Calculated properties

r²SCAN run on cubic rhodium aluminide (Pm-3m, #221), Pd replacing Rh finished: Bader charge on Pd = -1.72 e, magnetic moment on the Pd atom = 0 μB, defect relaxation volume = 2.1 Å³, d_min(Pd-Al) = 2.61 Å, d_min(Pd-Rh) = 2.98 Å
r²SCAN run on trigonal divanadium nitride (P-31m, #162), Pd hopping between interstitial positions finished: net atomic charge of Pd from Bader analysis, lowest-energy state = -1.38 e, magnetic moment of Pd in the lowest-energy state = 0 μB, relaxation volume in the lowest-energy state = 19.7 Å³, shortest Pd-V distance in the lowest-energy state = 2.24 Å
r2SCAN on r2SCAN+rVV10 geometries run on uncovered (111) face of palladium, surface Pd atom (bonded to 9 Pd, and to F of the adsorbate; level with the adsorbate-free surface's top heavy atom; one of 6 alike) beside reacted XeF2 (split into Xe (on Pd) and 2 × F (on Pd)), surface concentration Γ = 0.95 nm⁻² (remark: other products may be lower) finished: Bader charge on Pd in the ground state = 0.15 e, final-state Bader charge of Pd, including the core-hole charge = 0.30 e, spread of the Pd 3d5/2 initial-state shifts across like atoms (highest minus lowest) = 0.13 eV
r²SCAN run on an extra Pd atom in amorphous HfO2, charge 0, mean over cells (remark: a learned potential made the glass) finished: Q_Bader(Pd) at the saddle point of the migration path = 0.06 e, N↑ − N↓ at the saddle point of migration = 0.0 μB, shortest interatomic distance to Pd at the migration transition state = 2.04 Å, distortion energy of the amorphous matrix at the saddle point for migration = 1.73 eV